{"compound": "titanium monoselenide (TiSe)", "space_group": "Pnma", "system": "(001) slab, 6.2-Å-thick slab", "method": "DFT (LDA)", "remark": "doubtful: it includes the strain energy of another functional's geometry", "surface energy γ [J/m^2]": 1.13}
{"compound": "Cu₂CdSn", "space_group": "P6̄m2", "method": "MACE-MPA-0 (machine-learned potential)", "enthalpy of formation [eV/atom]": 0.07}